DFT results

r²SCAN gives La–Gd co-doped polar o-phase HfO2 (Pca2_1) with La on 6.25% and Gd on 6.25% of cation sites, compensated by vacancies on 3.12% of O sites (stress-free, one quasi-random Hf28La2Gd2O62 cell) (remark: not checked against measurements) a mean optical permittivity of 4.62.
optB86b-vdW predicts that an antiparallel bilayer of GaS on H-MoTe2 in AbA BaaB stacking (sites lettered from the bottom, anions in capitals, strained to a common lattice) (remark: not checked against measurements; sensitive to the choice of valence shells) has an interlayer spacing between the facing atomic planes of 3.320 Å.
ωB97M-V//ωB97X-D3(BJ) gives the dissociation of Si(SiH3)Cl2⁺ into SiCl2⁺ and SiH3 in the gas phase (remark: not checked against measurements) a dissociation energy at 0 K of 3.88 eV.
rev-vdW-DF2 gives Si2H6* on Si-terminated IrSi(011) (setting with b < a < c) (remark: some starts fell apart, so it may be short-lived) a zero-point energy change on adsorption of -0.01 eV, a net Bader charge on the adsorbate of 0.03 e, a work function change on adsorption (one adsorbate per 1.57 nm²) of -0.36 eV and a highest harmonic wavenumber of the adsorbate of 2170 cm-1.
transition-state theory on rev-vdW-DF2//r2SCAN+rVV10 gives the reaction C4H9S* + H2 → BuSH + H* at a full inhibitor layer of butanethiol (bound by BuSH → C4H9S* + ½ H2; 5.7 per nm²) on clean (0001) facet of Ru (1.57 nm² cell, gas at 10 Pa) (remark: r2SCAN+rVV10 missed its lab check on layers' densities and losses; a higher saddle may lie on the way; a lower path may exist; the loss may only thin the layer; the saddle may be that of another motion) a log10 of the net rate per site in s⁻¹, ignoring competing reactions (150 °C) of -8.8, a log10 of the net rate per site in s⁻¹, ignoring competing reactions (250 °C) of -5.5, a log10 of the net rate per site in s⁻¹, ignoring competing reactions (350 °C) of -3.4 and a log10 of the net rate per site in s⁻¹, ignoring competing reactions (450 °C) of -2.2.
HSE06-D3//r2SCAN+rVV10 gives Cu(acac)2/hydroxylated α-Al2O3(0001), bridging OH density 15.3 nm⁻² (coverage 0.73 per nm², intact) (remark: not checked against measurements) an adsorption energy (negative if bound) of -2.12 eV.
r2SCAN on HSE06 geometries predicts that the C-P pair (C_{O}–P_{Si}) in α-quartz silicon(IV) oxide (charge 0, spin 1/2, about C1 symmetry, nucleus: O with 1 P at 1.57 Å and 1 Si at 1.64 Å, 2.65 Å from the atom with the most spin) (remark: in a test radical the isotropic part was over 25% off the all-electron value) has an isotropic ¹⁷O hyperfine coupling a of -29.6 MHz and an axial ¹⁷O hyperfine coupling b (A∥ = a + 2b) of -6.84 MHz.
harmonic transition-state theory on r2SCAN+rVV10//rev-vdW-DF2 predicts that the decomposition of surface-bound CH3N(C)CH3 to surface-bound CH3N(C)CH2 and hydrogen adatom on Rh(111) (remark: the same calculation in rev-vdW-DF2 missed its lab check on barriers; the slab's lower magnetic state isn't used) has a log10 of the forward rate constant in s⁻¹ (200 °C) of 1.6, a log10 of the forward rate constant in s⁻¹ (300 °C) of 3.4, a log10 of the forward rate constant in s⁻¹ (400 °C) of 4.8 and a log10 of the backward rate constant in s⁻¹ (300 °C, per site at unit coverages) of 5.9.
r²SCAN gives an In atom (bonded to 5 O; to 6 O without the defect; 2.24 Å from the defect) at an O vacancy (charge +2; the missing O was bonded to 4 In; nearest metals In at 1.8 Å, In at 2.2 Å, In at 2.2 Å, In at 2.8 Å and In at 3.6 Å) in amorphous indium gallium zinc oxide with an atomic ratio of In:Ga:Zn = 5:1:6 (remark: such values missed their lab check, which had only other elements; a learned potential made the glass; includes a lasting rearrangement of the glass) a quadrupole coupling C_Q of ¹¹⁵In of -221 MHz and a field-gradient asymmetry η of 0.64.
r²SCAN gives an O atom (bonded to 2 In and 2 Zn; 2.71 Å from the defect) at interstitial H (charge -1; as H on metal; nearest metals Ga at 1.6 Å, In at 2.5 Å, In at 2.5 Å, Zn at 2.6 Å and Ga at 2.6 Å) in amorphous InGaZnO4 with a low mass density of 5.53 g cm⁻³ (remark: such values missed their lab check; a learned potential made the glass; usually not the lowest form at this charge) a quadrupole coupling C_Q of ¹⁷O of -1.64 MHz and a field-gradient asymmetry η of 0.38.
HSE06 on r2SCAN+rVV10 geometries predicts that a free-standing (100) film of 6 cation layers cut from polar orthorhombic (Pca21) HfO2 (polar axis c, with 4 H2O taken up on each face per 25 Å² cell) (remark: not checked against measurements) has an energy relative to the bulk monoclinic (P21/c) phase and free H2O at 0 K of -120.2 meV per cation and an energy of the crystal that it was cut from relative to the bulk monoclinic (P21/c) phase of 72.4 meV per cation.
harmonic transition-state theory on r2SCAN+rVV10//rev-vdW-DF2 gives the reaction Ti(N(CH3)2)2Cl2* + AlI2* → Ti(N(CH3)2)2Cl* + AlClI2* on Al-terminated γ-TiAl(110) (remark: the same calculation in rev-vdW-DF2 missed its lab check on barriers; a lower minimum lies just before the saddle; the slab's lower magnetic state isn't used) a log10 of the forward rate constant in s⁻¹ (200 °C, per site at unit coverages) of 8.1, a log10 of the forward rate constant in s⁻¹ (300 °C, per site at unit coverages) of 9.0 and a log10 of the forward rate constant in s⁻¹ (400 °C, per site at unit coverages) of 9.6.